Calculated properties

rVV10 predicts that orthorhombic C<sub>3</sub>H<sub>20</sub>N<sub>4</sub>S<sub>10</sub> (space group Fmm2) (remark: without LO-TO splitting) has a highest optical phonon frequency at Γ of 3082 cm-1.
HSE06 predicts that trigonal ScGe<sub>2</sub>BiTe<sub>5</sub> (space group P3m1) has a calculated band gap E<sub>g</sub> of 0.93 eV.